Calculations on an O atom (neighbours Ga at 1.87 Å (which has 4 O), Ga at 1.88 Å (4 O), In at 2.20 Å (6 O)) in amorphous InGaZnO4 cooled from the melt at 270 K/ps (quenched, defect-free, sample ID 2, 1 eV broadening applied, energy calibrant: measured ZnO peak) with r2SCAN with half a core hole (remark: such values missed their lab check; a learned potential made the glass) yield an O K-edge absorption threshold (taken at a cross-section of 0.25 Mb) of 532.51 eV, a center of gravity of the O K-edge absorption from 528 to 548 eV of 538.78 eV, an energy of the 1st of 2 peaks in the oxygen K-edge X-ray absorption spectrum of 537.9 eV and a position of the 2nd of 2 oxygen K-edge absorption peaks of 546.7 eV.